Simulation summary

With MN15-L, we obtain for Y₄CNS₂ [No. 164] an electronic DOS in a window of about ±0.4 eV centered on the Fermi energy of 0.247 states/eV per atom. With HSE06, we obtain for SrBiNO₅ [No. 1] a cell parameter a of 5.693 angstrom, a length of lattice vector b of 5.834 angstrom and a unit-cell parameter c of 7.876 angstrom. Calculations on the (100) surface of Sc6BiSe3 [P21/m] (10.0 Å film) with r²SCAN+rVV10 yield a surface energy of 1.08 J m⁻². Calculations on Sr₃Cu₂In₄ [No. 12] with AM05 (remark: doubtful: it includes the strain energy of another functional's geometry) yield an E_f of -0.30 eV per atom.